FrMnAs (space group P4/nmm)
functional: r2SCAN+rVV10
mh (∥ ab): 0.61 m0

Ba₄BiSbO (space group I4mm)
functional: r2SCAN+rVV10
mh (∥ ab): 0.24 m0
mh* along c: 2.4 m0

Sr₂ZnO₃ (space group Immm)
functional: r2SCAN meta-GGA
mh* (∥ b): 0.91 m0
mh* along c: 5.9 m0
hole effective mass along [100]: 13 m0

RbWF₆ (space group P-1)
functional: r2SCAN+U
mh at 5° to [001]: 12 m0
hole effective mass mh* at 5° from the b* axis: 38 m0

ZnGeTeO₆ (space group P-31c)
functional: r2SCAN meta-GGA
mh (∥ ab): 14 m0
mh* along c: 1.7 m0

Na₂MgZrSe₄ (space group P2/m)
functional: r2SCAN meta-GGA
hole effective mass along [100]: 0.52 m0
mh* (∥ b): 0.71 m0
hole effective mass perpendicular to the ab plane: 5.0 m0

C₁₅H₂₁Br₃ (space group R3)
functional: r2SCAN+rVV10
mh (∥ ab): 11 m0
mh* along c: 9.1 m0

Li₂AlH₅ (space group Cmcm)
functional: r2SCAN meta-GGA
mh* along c: 0.71 m0
mh* (∥ b): 1.6 m0
hole effective mass along [100]: 8.2 m0

Rb₃MgBr₅ (space group I4/mcm)
functional: r2SCAN+rVV10
mh (∥ ab): 3.7 m0
mh* along c: 2.9 m0

Rb₂KAs₂Cl₉ (space group P321)
functional: r2SCAN+rVV10
mh (∥ ab): 2.3 m0
mh* along c: 0.54 m0

Li₃Mn₂(HP₂O₇)(P₂O₇) (space group P1)
functional: r2SCAN+U
hole effective mass at 7 degrees from the direction perpendicular to the bc plane: 42 m0

Na₂CeCu₂Se₄ (space group C2/m)
functional: r2SCAN meta-GGA
mh* (∥ b): 0.39 m0
mh at 8° to [001]: 9.3 m0
hole effective mass at 8 degrees from the direction perpendicular to the bc plane: 39 m0

Li₂HoSbS₄ (space group P2/m)
functional: r2SCAN meta-GGA
mh at 13° to [001]: 0.18 m0
hole effective mass at 13 degrees from the direction perpendicular to the bc plane: 0.71 m0
mh* (∥ b): 0.99 m0

Li₂UCl₆ (space group P-31c)
functional: r2SCAN+rVV10
mh (∥ ab): 15 m0

Tl₂Al₂Sb₂O₇ (space group P-3m1)
functional: r2SCAN meta-GGA
mh (∥ ab): 8.5 m0
mh* along c: 7.5 m0

K₂V₃O₈ fresnoite
functional: r2SCAN+U
mh (∥ ab): 4.8 m0

KNaPrNbO₅ (space group P4/nmm)
functional: r2SCAN meta-GGA
mh (∥ ab): 1.3 m0

Li₄ZnFeO₆ (space group C2)
functional: r2SCAN+U
mh at 18° to [001]: 5.1 m0
mh* (∥ b): 10 m0
hole effective mass at 18 degrees from the direction perpendicular to the bc plane: 17 m0

VC10O6N3H8 (space group C2)
functional: r2SCAN+rVV10
hole effective mass at 5 degrees from the direction perpendicular to the bc plane: 2.8 m0
mh* (∥ b): 14 m0
mh at 5° to [001]: 24 m0

Mo₂O₃ (space group R-3c)
functional: r2SCAN+U
mh (∥ ab): 4.0 m0
mh* along c: 2.8 m0

AmGeO (space group R-3m)
functional: r2SCAN meta-GGA
mh (∥ ab): 0.73 m0
mh* along c: 9.2 m0

Cs₄AtBr₃ (space group Cmmm)
functional: r2SCAN+rVV10
mh* along c: 1.2 m0
hole effective mass along [100]: 14 m0

PbGa₂Sb₂O₇ (space group R32)
functional: r2SCAN meta-GGA
mh (∥ ab): 1.2 m0
mh* along c: 0.68 m0

AcI₂Cl (space group Cmcm)
functional: r2SCAN+rVV10
mh* along c: 1.5 m0
mh* (∥ b): 2.1 m0
hole effective mass along [100]: 3.4 m0

chalcopyrite LiInSe₂ (space group I-42d)
functional: r2SCAN+rVV10
mh (∥ ab): 0.96 m0
mh* along c: 0.89 m0

HgMnPoO₆ (space group P312)
functional: r2SCAN meta-GGA
mh (∥ ab): 2.2 m0
mh* along c: 1.0 m0

CsV2MoO8 (space group P-1)
functional: r2SCAN+U
effective mass of holes at 7° to the b-axis: 1.6 m0
hole effective mass at 7 degrees from the direction perpendicular to the bc plane: 12 m0

NaRaY(BO₃)₂ (space group R-3)
functional: r2SCAN meta-GGA
mh (∥ ab): 1.4 m0

BaSrZrS4 (space group I4mm)
functional: r2SCAN+rVV10
mh (∥ ab): 1.4 m0
mh* along c: 0.53 m0

SrAgCrSe₃ (space group P2₁/m)
functional: r2SCAN meta-GGA
mh* (∥ b): 0.26 m0
hole effective mass along [100]: 1.2 m0
hole effective mass perpendicular to the ab plane: 27 m0

C₁₀H₄O₄Pb (space group P-1)
functional: r2SCAN+rVV10
hole mass along an axis tilted 17° from [10−1]: 5.7 m0
hole mass along an axis tilted 22° from [101]: 7.8 m0
hole effective mass mh* at 9° from the b* axis: 28 m0

TlMnFe2Br8 (space group Cm)
functional: r2SCAN+U+rVV10
mh* (∥ b): 3.2 m0
mh at 11° to [001]: 15 m0
hole effective mass at 11 degrees from the direction perpendicular to the bc plane: 25 m0